An O atom (bonded to 1 In, 1 Ga and 1 Zn; 3.64 Å from the defect) at interstitial H (charge -1; as a hydroxyl; nearest metals Ga at 2.4 Å, In at 2.6 Å, In at 2.6 Å, Zn at 3.0 Å and Ga at 3.2 Å) in non-crystalline InGaZnO4 formed by cooling at 270 kelvin per picosecond was studied in LAK on r2SCAN geometries (remark: such values missed their lab check; a learned potential made the glass; it may ionize in a larger cell; metals trap two of the electrons, and in HSE06 such forms are almost never as stable as charge +1; includes a lasting rearrangement of the glass; the sign means little, as η is near 1), where its C_Q (e²qQ/h) of ¹⁷O equals -3.80 MHz.